Simulation summary

formula & space group & system & method & calculated band-gap energy [eV] \\
\hline
(11-20)-oriented AlSr surface & R-3m & 8.9 Å thin film & HSE03 & 0.00 \\
(010)-oriented Cu$_{2}$NiRh surface & C2/m & 7.7 Å thin film & DFT-PBEsol & 0.00 \\